First-principles data

Pd7Ti(100) slab in #139, film thickness 3.9 Å
functional: r2SCAN
surface energy per unit area: 1.79 J/m2

HfInSe2 in R3m, neutral Se vacancy (site 1 of 2), 28-atom cell
functional: TASK
average DOS within approximately ±0.4 eV of the Fermi level: 0.370 states/eV per atom

InSb in #63, Ga_In (site 1 of 2), with 8.33% gallium
functional: SOGGA
remark: doubtful: the k-mesh, or the interpolation on it, may be too coarse
average DOS within approximately ±0.4 eV of the Fermi level: 0.413 states/eV per atom

Hf4Nb2Al3C3 in C2/c, neutral C-on-Al antisite (site 1 of 2), 24-atom cell, from the pure elements
functional: MACE-MPA-0 (machine-learned potential)
energy of formation: 3.12 eV